Simulation summary

clean Ru(0001) vs. amorphous InGaZnO4 with 6.9 OH/nm², initial uptake of tricarbonyl(trimethylenemethane)ruthenium after the inhibitor (dimethylamino)trimethylsilane (100 Pa; a full layer wherever it stays), precursor partial pressure 10 Pa by transition-state theory on rev-vdW-DF2//r2SCAN+rVV10 (no better than guessing on published processes) (remark: this method missed its lab check on sticking probabilities; first steps on ideal surfaces, not a film's selectivity; one patch of a glass that a learned potential made; the slab has a lower form; this approach missed its lab check on selectivity; uptake on InGaZnO4 is rough; uptake on Ru(0001) is rough) → log10 of the uptake rate ratio of Ru(0001) to InGaZnO4 at 150 °C 22.0, log10 of the uptake rate ratio of Ru(0001) to InGaZnO4 at 250 °C 17.6, log10 of the uptake rate ratio of Ru(0001) to InGaZnO4 at 350 °C 14.7